Calculated properties

At the r²SCAN level, a (001) slab of Cu2MnSiTe4 (I-42m, No. 121) (remark: may be polar) shows a surface energy σ of 0.53 J/m2. At the r²SCAN level, a (010) slab of tau4-FeAl3Si2 (Pbcn, No. 60) (ISPIN = 1) shows a surface energy σ of 1.50 J/m2. According to r²SCAN, a (114) slab of CoPd7 (I4/mmm, No. 139) has a surface energy σ of 1.56 J/m2. According to r²SCAN, a (11-21) slab of CaIr3B2 (P6/mmm, No. 191) has a surface energy σ of 2.08 J/m2. According to r2SCAN+rVV10, the (110) surface of MgAl2SiN4 (I-42m) has a surface energy σ of 2.57 J/m2. At the r2SCAN+rVV10 level, a (40-1) slab of As2Cl (C2/m, No. 12) shows a surface energy σ of 0.18 J/m2. According to r²SCAN, a (101) slab of Ta5Ge3 (I4/mcm, No. 140) has a surface energy σ of 2.34 J/m2. At the r²SCAN level, a (11-20) slab of WC-type ZrSe (P-6m2, No. 187) shows a surface energy σ of 1.54 J/m2. According to r2SCAN+rVV10, a (110) slab of K2TeS4 (C2/m, No. 12) has a surface energy σ of 0.28 J/m2. According to r²SCAN, a (111) slab of LaNb7O12 (P2_1/c, No. 14) (remark: may be polar) has a surface energy σ of 1.47 J/m2. According to r²SCAN, a (11-1) slab of Ca3MgSi2O8 (P2_1/c, No. 14) has a surface energy σ of 1.25 J/m2. At the r²SCAN level, a (001) slab of TbMn2Ge2 (I4/mmm, No. 139) shows a surface energy σ of 1.25 J/m2. According to r²SCAN, a (010) slab of Co13Ni2 (P-1, No. 2) has a surface energy σ of 2.63 J/m2. According to r²SCAN, a (10-13) slab of TaRu3 (P-6m2, No. 187) has a surface energy σ of 2.76 J/m2. According to r²SCAN, the (010) surface of Lu2Co3Si5 (C2/c) has a surface energy σ of 1.63 J/m2. At the r²SCAN level, a (11-21) slab of TmPt2B (P6_222, No. 180) shows a surface energy σ of 1.82 J/m2. According to r²SCAN, the (021) surface of Na3Au2Sn (Fmm2) has a surface energy σ of 0.41 J/m2. According to r²SCAN, a (10-1) slab of MnRh4Sn6 (I-42m, No. 121) has a surface energy σ of 1.09 J/m2. At the r²SCAN level, the (001) surface of MgZr2O5 (C2/c) (remark: may be polar) shows a surface energy σ of 1.94 J/m2. According to r²SCAN, a (201) slab of NdNiSn (Pnma, No. 62) (ISPIN = 1) has a surface energy σ of 1.14 J/m2. At the r²SCAN level, the (001) surface of ZrTaN (P4/nmm) shows a surface energy σ of 1.77 J/m2. According to r²SCAN, the (101) surface of CoF2 (P42/mnm) has a surface energy σ of 0.70 J/m2. According to r²SCAN, the (2-1-12) surface of SrBi2O6 (P-31m) has a surface energy σ of 0.83 J/m2. At the r²SCAN level, a (010) slab of Ti3C2N (Immm, No. 71) shows a surface energy σ of 1.60 J/m2. According to r²SCAN, a (301) slab of nickelskutterudite (NiAs3) (ISPIN = 1) has a surface energy σ of 0.76 J/m2. At the r2SCAN+rVV10 level, a (310) slab of Bi3O5 (C2/m, No. 12) shows a surface energy σ of 0.57 J/m2. According to r²SCAN, a (110) slab of BiCu3Mn4O12 (Im-3, No. 204) has a surface energy σ of 1.30 J/m2. According to r²SCAN, a (10-12) slab of hexagonal Mg2Ni (ISPIN = 1) has a surface energy σ of 1.25 J/m2. At the r²SCAN level, the (001) surface of Ca3Pd6Bi5 (Immm) shows a surface energy σ of 0.65 J/m2. At the r²SCAN level, a (100) slab of PbGa2O4 (Ama2, No. 40) shows a surface energy σ of 0.84 J/m2. According to r²SCAN, the (10-10) surface of Ti3AlC2 (P63/mmc) has a surface energy σ of 2.15 J/m2. At the r²SCAN level, a (113) slab of LuIrPtSi2 (P4/nmm, No. 129) shows a surface energy σ of 1.72 J/m2.